* monoclinic CLa2Mn2Si2 in C2/m, double counting: fixed, kelvin: 600: PBEsol+DMFT at 600 K with a fixed double counting magnetic ions' share of the states at the poorer edge of the gap by DMFT, taken as 0 if there is no gap or a wide band sets it 0.0 %
* hexagonal Ni2P in P-62m: PBEsol+DMFT at 600 K with a fixed double counting magnetic ions' share of the states at the poorer edge of the gap by DMFT, taken as 0 if there is no gap or a wide band sets it 0.0 %
* tetragonal Ba3O6Ti2 in I4/mmm, double counting: fixed, kelvin: 600: PBEsol+DMFT at 600 K with a fixed double counting magnetic ions' share of the states at the poorer edge of the gap by DMFT, taken as 0 if there is no gap or a wide band sets it 0.0 %
* tetragonal BaMn3O4 in I-42m, double counting: following, kelvin: 600: PBEsol+DMFT at 600 K magnetic ions' share of the states at the poorer edge of the gap by DMFT, taken as 0 if there is no gap or a wide band sets it 0.0 %
* orthorhombic BLaMnO4 in Pnma, double counting: following, kelvin: 600: PBEsol+DMFT at 600 K magnetic ions' share of the states at the poorer edge of the gap by DMFT, taken as 0 if there is no gap or a wide band sets it 1 %
* orthorhombic CoNa2S2 in Ibam, double counting: fixed, kelvin: 600: PBEsol+DMFT at 600 K with a fixed double counting magnetic ions' share of the states at the poorer edge of the gap by DMFT, taken as 0 if there is no gap or a wide band sets it 0.0 %
* tetragonal CdMn2O4 in I41/amd, double counting: following, kelvin: 600: PBEsol+DMFT at 600 K magnetic ions' share of the states at the poorer edge of the gap by DMFT, taken as 0 if there is no gap or a wide band sets it 65 %
* trigonal As2MnO6 in P-31m, double counting: following, kelvin: 600: PBEsol+DMFT at 600 K with no U on the anions magnetic ions' share of the states at the poorer edge of the gap by DMFT, taken as 0 if there is no gap or a wide band sets it 0.0 %
* cubic Co2MnNb in Fm-3m, double counting: fixed, kelvin: 1200: PBEsol+DMFT at 1200 K with a fixed double counting magnetic ions' share of the states at the poorer edge of the gap by DMFT, taken as 0 if there is no gap or a wide band sets it 0.0 %
* CoGeO4 in Cmmm, double counting: fixed, kelvin: 600: PBEsol+DMFT at 600 K with a fixed double counting magnetic ions' share of the states at the poorer edge of the gap by DMFT, taken as 0 if there is no gap or a wide band sets it 0.0 %
* AlCrO3 in C2/m, double counting: following, kelvin: 600: PBEsol+DMFT at 600 K magnetic ions' share of the states at the poorer edge of the gap by DMFT, taken as 0 if there is no gap or a wide band sets it 82 %, mean lasting moment of the Cr atoms by DMFT 2.9 μB
* tetragonal CoFe2 in I4/mmm, double counting: fixed, kelvin: 1200: PBEsol+DMFT at 1200 K with a fixed double counting magnetic ions' share of the states at the poorer edge of the gap by DMFT, taken as 0 if there is no gap or a wide band sets it 0.0 %
* cubic MnNNi3 in Pm-3m, double counting: fixed, kelvin: 600: PBEsol+DMFT at 600 K with a fixed double counting magnetic ions' share of the states at the poorer edge of the gap by DMFT, taken as 0 if there is no gap or a wide band sets it 0.0 %
* CoSiF6 in C2/m, double counting: following, kelvin: 600: PBEsol+DMFT at 600 K magnetic ions' share of the states at the poorer edge of the gap by DMFT, taken as 0 if there is no gap or a wide band sets it 90 %, mean lasting moment of the Co atoms by DMFT 2.9 μB
* orthorhombic Cl2Cr in Immm, double counting: following, kelvin: 600: PBEsol+DMFT at 600 K magnetic ions' share of the states at the poorer edge of the gap by DMFT, taken as 0 if there is no gap or a wide band sets it 74 %, mean lasting moment of the Cr atoms by DMFT 4.0 μB
* MgCoH3 in Pm-3m, double counting: following, kelvin: 1200: PBEsol+DMFT at 1200 K magnetic ions' share of the states at the poorer edge of the gap by DMFT, taken as 0 if there is no gap or a wide band sets it 0.0 %